crystal & system & theory & remark & defect–domain-wall binding energy (positive = attractive) [eV] & magnitude of the energy change of the defect from one domain to the other [eV] \\
\hline
polar orthorhombic Pca2₁ HfO2 with an O vacancy at the 180° domain wall on (010) & with the tetragonal pattern kept and the polar layers in register, at +1% biaxial strain across the polar axis, charge 0, defect at (0.25, 0.75, 0.25) of the non-polar parent's cell, 3-fold O site, one defect per 53 Å² of wall & r²SCAN on r²SCAN+rVV10 geometries & not checked against measurements & 0.072 & 0.000 \\